First-principles data

| Crystal | Case | Theory | Remark | min. Ti-Cl bond distance [angstrom] | Longest Ti–Cl bond length [angstrom] | Bond length between adsorbate Ti and surface O [angstrom] | Δz above the uppermost heavy atom of the adsorbate-free surface [angstrom] |
|---|---|---|---|---|---|---|---|
| amorphous Al2O3 bearing 7.2 OH groups per square nanometer | Ti atom (in Cl3Ti; bonded to 3 Cl, and to O of the surface) of the adsorbed product of the step O-H* + TiCl4 → O-TiCl3* + HCl, coverage = 0.90/nm2 | r2SCAN+rVV10 | one small patch, and a learned potential made the glass; the surface is metastable, as it has a lower form; the product may have lower forms | 2.20 | 2.23 | 1.70 | 0.8 |